1. baddeleyite-type HfO₂, scandium-fluorine pair (ScHf–FO), charge +1, spin 1/2, on the O site with 3 Hf at a mean 2.08 Å, about C1 symmetry: r²SCAN on HSE06 geometries total net spin on fluorine atoms 0.01 electrons, total net spin on hafnium atoms -0.04 electrons, total net spin on oxygen atoms 1.05 electrons, total net spin on scandium atoms -0.01 electrons